First-principles data

## Ca2GaPt4Zn3 (space group P-4m2), neutral Ga-on-Pt antisite (Ga_Pt) (site 1 of 3), supercell size: 30 atoms, reference: pure elements
r²SCAN results
formation energy: 1.14 eV

## Al3In3P5Sb (space group Cm), neutral vacant Al site (Va_Al) (next to 4 P), supercell size: 36 atoms, reference: pure elements
PBEsol results
remark: doubtful
formation energy: 4.35 eV

## MoNbS6V, neutral vacant S site (Va_S) (next to 1 Mo and 2 Nb) in a sheet, supercell size: 27 atoms, reference: pure elements
PBEsol results
formation energy: 2.77 eV

## ZrNbRu2 (space group Fm-3m), neutral Zr-on-Ru antisite, 32-atom cell, from the pure elements
r²SCAN results
formation energy: 0.58 eV

## Ta4WMo5 (space group P4/mmm), neutral Mo vacancy (site 1 of 3), 40-atom cell, from the pure elements
SG4 results
remark: doubtful: it includes the strain energy of another functional's geometry
formation energy: 3.71 eV

## In3N2P (space group P3m1), neutral vacant P site (Va_P) (site 1 of 2), supercell size: 36 atoms, reference: pure elements
PBEsol results
formation energy: 0.14 eV

## Cd5Se2Te4Zn (space group P3m1), neutral vacant Se site (Va_Se) (site 1 of 2), supercell size: 48 atoms, reference: pure elements
PBEsol results
formation energy: 2.65 eV

## GaSc3Zn2 (space group P-3m1), neutral N interstitial defect (N_i), supercell size: 36 atoms, reference: pure elements
PBEsol results
formation energy: -1.98 eV

## AsBaHMg (space group P4/nmm), neutral vacant H site (Va_H), supercell size: 32 atoms, reference: pure elements
MACE-MPA-0 (machine-learned potential) results
formation energy: 0.84 eV

## CaH6N3Rb (space group C2/c), neutral vacant H site (Va_H) (site 2 of 3), supercell size: 44 atoms, reference: pure elements
r²SCAN results
remark: doubtful: it includes the strain energy of another functional's geometry
formation energy: 2.21 eV

## ReOF2, neutral Re vacancy in a sheet, 32-atom cell, from the pure elements
r²SCAN results
remark: doubtful
formation energy: 2.96 eV

## CuGaPt2 (space group I4/mmm), neutral Cu-on-Pt antisite (Cu_Pt), supercell size: 32 atoms, reference: pure elements
SevenNet-0 (machine-learned potential) results
formation energy: 0.64 eV

## ScHf3N2 (space group P-3m1), neutral N interstitial, 36-atom cell, from the pure elements
MACE-MPA-0 (machine-learned potential) results
formation energy: -3.34 eV

## AuNi2Sc (space group P4/mmm), neutral Sc-on-Ni antisite (Sc_Ni), supercell size: 32 atoms, reference: pure elements
r²SCAN+rVV10 results
formation energy: 1.11 eV

## cadmium silicon arsenide (space group P-4m2), neutral vacant As site (Va_As), supercell size: 32 atoms, reference: pure elements
PET-OMat-S (machine-learned potential) results
formation energy: 0.86 eV

## Cr2FeGaN (space group P4/mmm), neutral vacant Fe site (Va_Fe), supercell size: 30 atoms, reference: pure elements
r²SCAN results
remark: doubtful: the cell may not be fully relaxed
formation energy: -0.45 eV

## ordered Ge0.9375Si0.0625 (space group P1), neutral vacant Ge site (Va_Ge) (site 8 of 15), Ge-rich case, periodic cell with 32 atoms
optB86b-vdW results
remark: doubtful: it includes the strain energy of another functional's geometry
formation energy: 1.76 eV

## Ag3Se3Sr (space group R-3), neutral Sr interstitial (Sr_i), supercell size: 28 atoms, reference: pure elements
PBEsol results
formation energy: -5.04 eV

## As4Ca2NbNi3 (space group P-4m2), neutral vacant Ni site (Va_Ni) (4-fold site), supercell size: 30 atoms, reference: pure elements
PBEsol results
formation energy: 1.22 eV

## HfPbSe4Tl2 (space group C2/c), neutral Hf interstitial (Hf_i), supercell size: 32 atoms, reference: pure elements
PET-OMAD-S (machine-learned potential) results
formation energy: 1.60 eV

## HfN3Sc2 (space group P-3m1), neutral C interstitial defect (C_i), supercell size: 24 atoms, reference: pure elements
SCAN results
remark: doubtful: it includes the strain energy of another functional's geometry
formation energy: 5.15 eV

## As3Be4Rb (space group P4/mmm), neutral Be-on-As antisite (Be_As) (8-fold site), supercell size: 64 atoms, reference: pure elements
LDA results
remark: doubtful: it includes the strain energy of another functional's geometry
formation energy: 2.22 eV

## MoNiP2Sr (space group I-4m2), neutral vacant Ni site (Va_Ni), supercell size: 25 atoms, reference: pure elements
HSE06 results
remark: doubtful: it includes the strain energy of another functional's geometry
formation energy: 1.89 eV

## ordered Sc0.5In0.125Ga0.375N (space group P3m1), neutral vacant Sc site (Va_Sc) (site 4 of 4), supercell size: 48 atoms, reference: pure elements
BEEF-vdW results
remark: doubtful: it includes the strain energy of another functional's geometry
formation energy: 9.17 eV